Computed values

crystal	space group	system	theory	result
In5GaAs2Sb4	C2	+4.5% biaxial strain in the (001) plane	PET-OMAD-S (machine-learned potential)	lowest zone-centre optic mode frequency (negative when imaginary) 39.83 cm-1
Ga$_{3}$SbS$_{3}$	Cm, monoclinic	-	HSE	ΔH$_{f}$ -0.6 eV atom⁻¹
CoNi$_{2}$	I4/mmm, tetragonal	-	mBEEF	magnetic moment 1.1 Bohr magnetons per atom
Mg4STe3	P3m1	-	PBEsol+U	volume per atom 30 Å³ per atom
TiSiO$_{4}$	Cmmm, orthorhombic	-	GW (G₀W₀@HSE06)	calculated direct gap E$_{g}$,dir 3.270 eV
Cd$_{2}$GeSe$_{4}$	I$\bar{4}$2m, tetragonal	-	GGA-PBEsol	Hill shear modulus 13.19 GPa; E$_{VRH}$ 34.32 GPa; C$_{11}$ 42.51 GPa; C$_{12}$ 16.92 GPa; C$_{13}$ 25.67 GPa
AlBN$_{2}$	Pmc2$_{1}$, orthorhombic	at p = 4 GPa	WC	volume per atom 8 Å³ per atom
Ti$_{3}$GaC	Cmcm, orthorhombic	-2.4% [001] uniaxial strain	MACE-MPA-0 (machine-learned potential)	volume per atom 14 Å³ per atom